[bond-order (force field)] ordered Cd0.5Zn0.5Te (R3m), under uniaxial strain of +1% in the [11-20] direction: energy relative to the unstrained cell = 0.513 meV/atom, uniaxial stress, positive in tension = 0.536 GPa
[PET-OMat-S (machine-learned potential)] ordered Mg1.5Cd0.5NI (Cmm2), under uniaxial strain of +2.4% in the [010] direction: energy relative to the unstrained cell = 3.951 meV/atom, uniaxial stress, positive in tension = 2.280 GPa